compound; case; method; remark; Fermi level, counted upwards from the conduction band minimum, at which the ion takes two electrons and parts into a neutral O vacancy and a distant ion (charge +1) [eV]
F_O defect in amorphous InGaZnO4; at an O site originally bonded to Ga at 1.85 Å, Ga at 1.86 Å, Zn at 2.11 Å; HISS; "a learned potential made the glass; not checked against measurements; one site in one model"; 0.23